Calculated properties

HfMoO₄ (C2/m), T/K = 300 / r2SCAN+U / frequency at which the normalised accumulated lattice thermal conductivity for 100 nm crystallites reaches 50%: 118 1/cm / frequency at which the normalised accumulated lattice thermal conductivity for 100 nm crystallites reaches 90%: 286 1/cm